First-principles data

Formula & Symmetry & System & Functional & Remark & Atomic p spin population ρ$_p$ (PAW sphere) [electrons] \\
\hline
m-hafnium oxide & - & P atom occupying a Hf lattice site, charge 0, spin 1/2, about C1 symmetry, nucleus: O with 1 P at 1.59 Å and 2 Hf at 2.19 to 2.22 Å, 1.59 Å from the atom with the most spin & HSE06 hybrid DFT & this charge is never the stable one & 0.063 \\
alpha-quartz silica & P3$_2$21 & P atom occupying an O lattice site, charge 0, spin 1/2, about C1 symmetry, nucleus: O with 2 Si at 1.61 Å, 3.08 Å from the atom with the most spin & HSE06 hybrid DFT & - & 0.011 \\
beta-silicon nitride & - & O interstitial, charge +1, spin 1/2, about C1 symmetry, nucleus: N with 3 Si at 1.71 to 1.75 Å, 2.7 Å from the atom with the most spin & HSE06 hybrid DFT & - & 0.026 \\
IGZO & P2/m & Al atom occupying a Ga lattice site paired with a Zn vacancy defect, Ga and Zn ordered in rows, charge -1, spin 1/2, about C1 symmetry, nucleus: O with 2 Ga at 1.87 to 2.15 Å and 2 Zn at 2.00 to 2.03 Å, 2.54 Å from the atom with the most spin & HSE06 hybrid DFT & this charge is never the stable one & 0.063 \\
w-aluminum nitride & - & native N interstitial, charge 0, spin 1/2, about Cs symmetry, nucleus: N with 4 Al at 1.86 to 1.91 Å, 2.8 Å from the atom with the most spin, mean of 2 alike & HSE06 hybrid DFT & - & 0.011 \\
wurtzite ZnO & P63mc & In on Zn's site next to a vacancy of Zn, charge 0, spin 1/2, about C1 symmetry, nucleus: O with 4 Zn at 1.96 to 1.99 Å, 3.01 Å from the atom with the most spin & HSE06 hybrid DFT & - & 0.028 \\
sapphire (alumina) & - & Mg atom occupying an Al lattice site paired with an O vacancy defect, charge 0, spin 1/2, about C1 symmetry, nucleus: O with 4 Al at 1.85 to 2.00 Å, 1.96 Å from the atom with the most spin & HSE06 hybrid DFT & - & 0.025 \\
bixbyite indium oxide & Ia$\bar{3}$ & Mg atom occupying an In lattice site paired with an In vacancy defect, charge 0, spin 1, on the In site with 6 O at a mean 2.18 Å and the In site with 6 O at a mean 2.19 Å, about C1 symmetry, nucleus: O with 1 O at 1.21 Å, with the most spin & HSE06 hybrid DFT & - & 0.791 \\
beta-Ga2O3 & C2/m & F on O's site next to a vacancy of Ga, charge -1, spin 1/2, on the Ga site with 4 O at a mean 1.84 Å and the O site with 3 Ga at a mean 1.91 Å, about Cs symmetry, nucleus: O with 4 Ga at 1.88 to 2.10 Å, 2.73 Å from the atom with the most spin, mean of 2 alike & HSE06 hybrid DFT & - & 0.021 \\
ordered Hf$_{0.5}$Zr$_{0.5}$O$_2$ & Pc & N interstitial, polar orthorhombic phase, Hf and Zr in alternate (001) planes, charge 0, spin 1/2, about C1 symmetry, nucleus: N with 1 O at 1.34 Å, 1 Hf at 2.11 Å and 2 Zr at 2.12 to 2.89 Å, part of the defect and with the most spin & HSE06 hybrid DFT & - & 0.477 \\
wurtzite gallium nitride & P6$_3$mc & Ni interstitial, charge +1, spin 1/2, about Cs symmetry, nucleus: N with 4 Ga at 1.94 to 2.07 Å and 1 Ni at 1.98 Å, 1.98 Å from the atom with the most spin, mean of 2 alike & HSE06 hybrid DFT & - & 0.015 \\
disilicon dinitride oxide & Cmc2$_1$ & Sn atom occupying a Si lattice site, charge -1, spin 1/2, about C1 symmetry, nucleus: O with 1 Si at 1.62 Å and 1 Sn at 2.02 Å, 2.02 Å from the atom with the most spin & HSE06 hybrid DFT & this charge is never the stable one & 0.145 \\